crystal	system	method	remark	result
single F dopant replacing a host atom 4.4 Å under the Ru(10-11) surface	-	rev-vdW-DF2	this method missed its lab check on pure metals	energy to replace one ruthenium atom with fluorine, referred to gaseous HF less half a molecule of H₂ and to solid ruthenium 4.46 eV
substitutional Rh at a lattice site 2.3 Å below the stepped Mo(321) surface	-	RPBE on rescaled rev-vdW-DF2 geometries	the same calculation in rev-vdW-DF2 missed its lab check on pure metals	E_f(Rh_Mo) with respect to solid Rh and Mo 0.82 eV; E_seg (vs. equivalent site 4.0 Å deep, negative when this site is preferred) 0.36 eV
Zr in place of one Ni atom 3.4 Å below the ferromagnetic Ni(100) surface	-	BEEF-vdW on rescaled rev-vdW-DF2 geometries	the same calculation in rev-vdW-DF2 missed its lab check on pure metals	substitution energy of Zr for Ni relative to solid Zr and ferromagnetic bulk Ni -0.93 eV; E_seg (vs. equivalent site 5.2 Å deep, negative when this site is preferred) 0.00 eV
one tungsten atom incorporated on the silicon sublattice of TiSi at 3.4 Å below the Si/Ti-terminated (210) face	cell axes ordered b < c < a	RPBE on rescaled rev-vdW-DF2 geometries	the same calculation in rev-vdW-DF2 missed its lab check on pure metals	E_f(W_Si) with respect to solid W and Si 3.05 eV; E_seg (vs. equivalent site 5.0 Å deep, negative when this site is preferred) -0.07 eV
Sb substituting for one Si atom at a depth of 0.5 Å in Si/Ti-terminated C54-TiSi₂(131)	axes chosen so that a < b < c	rev-vdW-DF2	this method missed its lab check on pure metals	substitution energy E_sub with SbH₃ gas minus 3/2 H₂ as the Sb reservoir and solid Si as the Si reservoir -1.34 eV; E_seg (vs. equivalent site 4.6 Å deep, negative when this site is preferred) -0.93 eV
substitutional Mg on one Sc site 2.6 Å below the Sc-terminated ScSi(010) surface	c < a < b setting	RPBE on rescaled rev-vdW-DF2 geometries	the same calculation in rev-vdW-DF2 missed its lab check on pure metals; run without spin, though it may be magnetic	E_f(Mg_Sc) with respect to solid Mg and Sc 1.67 eV
Zn in place of one Ti atom in the top plane of the Ti(0001) surface	-	rev-vdW-DF2	this method missed its lab check on pure metals; magnetic, but relaxed without spin	E_f(Zn_Ti) with respect to solid Zn and Ti -0.88 eV; E_seg (vs. equivalent site 4.5 Å deep, negative when this site is preferred) -0.47 eV
Mo substituting for one Ru atom at a depth of 2.1 Å in Al/Ru-terminated RuAl(110)	-	rev-vdW-DF2	this method missed its lab check on pure metals	E_f(Mo_Ru) with respect to solid Mo and Ru 0.19 eV; E_seg (vs. equivalent site 4.2 Å deep, negative when this site is preferred) -0.91 eV
Sc in place of one Al atom in the top plane of the Al-terminated Al3Ta(110) surface	-	r2SCAN+rVV10 on rescaled rev-vdW-DF2 geometries	the same calculation in rev-vdW-DF2 missed its lab check on pure metals	E_f(Sc_Al) with respect to solid Sc and Al 0.43 eV; E_seg (vs. equivalent site 5.3 Å deep, negative when this site is preferred) -0.76 eV
Pd_W defect 3.1 Å beneath the Si-terminated surface of tetragonal WSi₂(112)	-	r2SCAN+rVV10 on rescaled rev-vdW-DF2 geometries	the same calculation in rev-vdW-DF2 missed its lab check on pure metals	E_f(Pd_W) with respect to solid Pd and W 0.89 eV; E_seg (vs. equivalent site 5.1 Å deep, negative when this site is preferred) -0.57 eV
Ir at one Si site 2.7 Å deep in the Si-terminated hexagonal MoSi₂(101̄1) slab	-	RPBE on rescaled rev-vdW-DF2 geometries	the same calculation in rev-vdW-DF2 missed its lab check on pure metals	E_f(Ir_Si) with respect to solid Ir and Si 1.12 eV; E_seg (vs. equivalent site 4.5 Å deep, negative when this site is preferred) -0.60 eV
Zn substituted at the Zr position in non-crystalline Ru₅₀Zr₅₀	averaged over sites	DFT-r2SCAN	not checked against measurements; a learned potential made the glass; only 1 site gave a value	E_f of the substitutional defect relative to bulk Zn and bulk Zr 1.19 eV
substitutional Nb at a lattice site 0.7 Å below the stepped Ir(211) surface	-	RPBE on rescaled rev-vdW-DF2 geometries	the same calculation in rev-vdW-DF2 missed its lab check on pure metals	E_f(Nb_Ir) with respect to solid Nb and Ir -1.94 eV; E_seg (vs. equivalent site 4.6 Å deep, negative when this site is preferred) -0.13 eV
As in place of one Al atom in the top plane of the Al-terminated NiAl(100) surface	-	r2SCAN+rVV10 on rescaled rev-vdW-DF2 geometries	the same calculation in rev-vdW-DF2 missed its lab check on pure metals; the clean slab may be magnetic; metastable, as the impurity lies lower away from the site	substitution energy E_sub with AsH₃ gas minus 3/2 H₂ as the As reservoir and solid Al as the Al reservoir -0.66 eV
Hf in place of one Ni atom 0.1 Å below the Ni/Si-terminated NiSi(010) surface	axes b < a < c, Hf relaxes off the site	BEEF-vdW on rescaled rev-vdW-DF2 geometries	the same calculation in rev-vdW-DF2 missed its lab check on pure metals; metastable, as a structure with a displaced host atom lies lower	substitution energy of Hf for Ni relative to solid Hf and ferromagnetic bulk Ni 0.25 eV; E_seg (vs. equivalent site 5.0 Å deep, negative when this site is preferred) -1.82 eV
single Hf-for-Ta substitution 0.6 Å deep in the N-terminated ε-TaN(101̄1) slab	-	RPBE on rescaled rev-vdW-DF2 geometries	the same calculation in rev-vdW-DF2 missed its lab check on pure metals	E_f(Hf_Ta) with respect to solid Hf and Ta -1.32 eV; E_seg (vs. equivalent site 3.7 Å deep, negative when this site is preferred) -0.11 eV
V substituted at the Ru position in non-crystalline Ru₇₀Ta₃₀	averaged over sites	RPBE on r2SCAN geometries	not checked against measurements; a learned potential made the glass	E_f of the substitutional defect relative to bulk V and bulk Ru -0.32 eV
(110) face of copper with one rhodium atom incorporated substitutionally in its first atomic layer	-	RPBE on rescaled rev-vdW-DF2 geometries	the same calculation in rev-vdW-DF2 missed its lab check on pure metals	E_f(Rh_Cu) with respect to solid Rh and Cu 0.54 eV; E_seg (vs. equivalent site 3.7 Å deep, negative when this site is preferred) 0.63 eV
La substituted at the Ti position in non-crystalline Ti₃₅Al₁₅N₅₀	averaged over sites	PBEsol on r2SCAN geometries	not checked against measurements; a learned potential made the glass	E_f of the substitutional defect relative to bulk La and bulk Ti 1.26 eV
H in place of one Ru atom 4.2 Å below the Ru/Si-terminated CsCl-type RuSi(110) surface	H sits at the side of the vacancy, whose formation is included	r2SCAN+rVV10 on rescaled rev-vdW-DF2 geometries	the same calculation in rev-vdW-DF2 missed its lab check on pure metals	substitution energy E_sub, H on Ru site, μ_H = ½ μ(H₂, gas), μ_Ru = μ(bulk Ru) 3.01 eV
S substituted for one Ti atom 4.2 Å below the TiN(100) surface	-	r2SCAN+rVV10 on rescaled rev-vdW-DF2 geometries	the same calculation in rev-vdW-DF2 missed its lab check on pure metals	S_Ti defect formation energy with chemical potentials from gas-phase H₂S minus H₂ for S and the elemental solid for Ti 7.79 eV
Zr substituted at the W position in non-crystalline Ta₄₀W₃₅Si₂₅	averaged over sites	PBEsol on r2SCAN geometries	not checked against measurements; a learned potential made the glass; only 2 sites gave a value	E_f of the substitutional defect relative to bulk Zr and bulk W -0.13 eV
one Pd atom filling a single Si vacancy in the uppermost plane of the Co/Si-terminated CoSi (100) facet	-	BEEF-vdW on rescaled rev-vdW-DF2 geometries	the same calculation in rev-vdW-DF2 missed its lab check on pure metals; the clean slab may be magnetic	E_f(Pd_Si) with respect to solid Pd and Si 1.34 eV
Co/Si-terminated (110) face of CoSi₂ with one niobium atom substituted at a top-layer cobalt site	-	r2SCAN+rVV10 on rescaled rev-vdW-DF2 geometries	the same calculation in rev-vdW-DF2 missed its lab check on pure metals	substitution energy of Nb for Co relative to solid Nb and ferromagnetic bulk Co 0.83 eV
Zr substituted at the Ru position in non-crystalline Ru₅₀Zr₅₀	averaged over sites	DFT-r2SCAN	not checked against measurements; a learned potential made the glass	E_f of the substitutional defect relative to bulk Zr and bulk Ru 0.86 eV
Pd substituting for one Zr atom at a depth of 4.6 Å in Si-terminated ZrSi₂(021)	c < a < b setting	r2SCAN+rVV10 on rescaled rev-vdW-DF2 geometries	the same calculation in rev-vdW-DF2 missed its lab check on pure metals	E_f(Pd_Zr) with respect to solid Pd and Zr 3.14 eV
Zr on Ti's site in amorphous TiB2	mean over sites	RPBE on r2SCAN geometries	not checked against measurements; a learned potential made the glass	E_f of the substitutional defect relative to bulk Zr and bulk Ti 0.38 eV
Bi substituted at the Ta position in non-crystalline TaB₂	averaged over sites	PBEsol on r2SCAN geometries	not checked against measurements; a learned potential made the glass	E_f of the substitutional defect relative to bulk Bi and bulk Ta 5.58 eV
Re substituted at the Mo position in non-crystalline Mo₂C	averaged over sites	RPBE on r2SCAN geometries	not checked against measurements; a learned potential made the glass	E_f of the substitutional defect relative to bulk Re and bulk Mo 0.23 eV
Hf substituted at the Nb position in non-crystalline NbN	averaged over sites	RPBE on r2SCAN geometries	not checked against measurements; a learned potential made the glass	E_f of the substitutional defect relative to bulk Hf and bulk Nb -0.96 eV
B substituted at the Ru position in non-crystalline Ru₇₂B₂₈	averaged over sites	DFT-r2SCAN	not checked against measurements; a learned potential made the glass	E_f of the substitutional defect relative to bulk B and bulk Ru 0.53 eV
one niobium atom incorporated on the aluminum sublattice of CoAl at 4.1 Å below the Al/Co-terminated (110) face	-	r2SCAN+rVV10 on rescaled rev-vdW-DF2 geometries	the same calculation in rev-vdW-DF2 missed its lab check on pure metals; the slab may have a lower magnetic state	E_f(Nb_Al) with respect to solid Nb and Al 1.16 eV